rhodium aluminide (RhAl) [#221], Re impurity, chemical potentials bounded by the elemental phases or spontaneous vacancy formation, competing compounds not considered
functional: RPBE on r2SCAN geometries
remark: the same calculation in r2SCAN missed its lab check
equilibrium activation energy for diffusion by the Rh vacancy mechanism, relative to its most stable site (Rh-rich limit): 5.79 eV
equilibrium activation energy for diffusion by the Al vacancy mechanism, relative to its most stable site (Rh-rich limit): 3.71 eV
equilibrium activation energy for diffusion by the Rh vacancy mechanism, relative to its most stable site (Al-rich limit): 4.21 eV
equilibrium activation energy for diffusion by the Al vacancy mechanism, relative to its most stable site (Al-rich limit): 8.47 eV